When a single Mo adatom at a close-packed step, with Mg in every second site of its edge, of Mo(110) is calculated with RPBE (remark: the same calculation in r2SCAN+rVV10 missed its lab check on barriers; the adatom is metastable, as it's lower once it enters or rearranges the surface; the added element's arrangement is assumed), the upper-terrace diffusion barrier (hopping) is 0.589 eV, the barrier to adatom hopping along the ascending step edge, on the lower terrace side is 0.915 eV, the interlayer hopping barrier E_a, upper step edge → lower terrace is 2.052 eV, the Ehrlich–Schwoebel barrier for hopping (step-descent saddle energy minus terrace saddle energy) is 1.703 eV, the E_ex for descent of the step (from the upper edge) is 0.552 eV and the Ehrlich–Schwöbel barrier via atomic exchange (saddle-point energy at the step minus that on the terrace) is 0.203 eV.
When a single Rh adatom at a B step (with a triangular microfacet), with Sb in every second site of its edge, of Rh(111) is calculated with r2SCAN+rVV10 (remark: this method missed its lab check on barriers; the adatom is metastable, as it's lower once it enters or rearranges the surface; the slab's magnetism may be an artefact; the added element's arrangement is assumed), the upper-terrace diffusion barrier (hopping) is 0.202 eV, the barrier to adatom hopping along the ascending step edge, on the lower terrace side is 0.631 eV, the interlayer hopping barrier E_a, upper step edge → lower terrace is 1.019 eV, the Ehrlich–Schwoebel barrier for hopping (step-descent saddle energy minus terrace saddle energy) is 0.818 eV, the E_ex for descent of the step (from the upper edge) is 0.622 eV and the Ehrlich–Schwöbel barrier via atomic exchange (saddle-point energy at the step minus that on the terrace) is 0.420 eV.
When a single Cu adatom at a B-type step on Cu(111) with Ni in every other edge site is calculated with DFT (PBEsol) (remark: the same calculation in r2SCAN+rVV10 missed its lab check on barriers; the added element's arrangement is assumed), the upper-terrace diffusion barrier (hopping) is 0.074 eV, the barrier to adatom hopping along the ascending step edge, on the lower terrace side is 0.430 eV, the interlayer hopping barrier E_a, upper step edge → lower terrace is 0.500 eV, the Ehrlich–Schwoebel barrier for hopping (step-descent saddle energy minus terrace saddle energy) is 0.309 eV, the E_ex for descent of the step (from the upper edge) is 0.311 eV and the Ehrlich–Schwöbel barrier via atomic exchange (saddle-point energy at the step minus that on the terrace) is 0.120 eV.
We ran DFT (PBEsol) on one adsorbed Ir atom at an A-type step (square microfacet) of Ir(111) with an alternating Ir–In step edge (remark: the same calculation in r2SCAN+rVV10 missed its lab check on barriers; the adatom is metastable, as it's lower once it enters or rearranges the surface; the added element's arrangement is assumed) and found that its upper-terrace diffusion barrier (hopping) is 0.470 eV, its barrier to adatom hopping along the ascending step edge, on the lower terrace side is 1.269 eV, its interlayer hopping barrier E_a, upper step edge → lower terrace is 1.159 eV, its Ehrlich–Schwoebel barrier for hopping (step-descent saddle energy minus terrace saddle energy) is 0.544 eV, its E_ex for descent of the step (from the upper edge) is 0.159 eV and its Ehrlich–Schwöbel barrier via atomic exchange (saddle-point energy at the step minus that on the terrace) is -0.455 eV.
We ran r2SCAN+rVV10 on an isolated Cu adatom at the B-type step (triangular microfacet) on Ru(0001) (remark: this method missed its lab check on barriers; the slab's magnetism may be an artefact) and found that its upper-terrace diffusion barrier (hopping) is 0.130 eV and its barrier to adatom hopping along the ascending step edge, on the lower terrace side is 0.481 eV.